gaseous Al(CH3CH(CH2)CH3)I2, 10 Pa in a N₂ background of 100 Pa / unimolecular rate theory on r²SCAN-D4//PBE0-D3(BJ) (remark: the same calculation in ωB97M-V missed its lab check on main-group rates) / log10(total rate constant/s⁻¹) for single-step unimolecular thermal decomposition at 100 °C: -1.2 / log10(total rate constant/s⁻¹) for single-step unimolecular thermal decomposition at 200 °C: 1.7 / log10(total rate constant/s⁻¹) for single-step unimolecular thermal decomposition at 300 °C: 3.6 / log10(total rate constant/s⁻¹) for single-step unimolecular thermal decomposition at 400 °C: 4.9 / T(k_tot = 0.01 s⁻¹) for one-step unimolecular decomposition: 80 °C
Ge (Fd-3m) with Bi on 0.781% of the Ge sites (3.4×10²⁰ cm⁻³), periodic array of neutral dopants, at the undoped r2SCAN lattice, no spin-orbit coupling, conduction band edge taken at L / r2SCAN meta-GGA (remark: not checked against measurements; the band edge that is followed isn't the host's outermost in this method) / calculated EC − EV of the undoped host: 0.448 eV